compound; symmetry; method; remark; energy of formation [eV/atom]
triclinic C2H8Cl2N4Se2Zn; P-1, triclinic; optB88-vdW; doubtful: it includes the strain energy of another functional's geometry; -0.37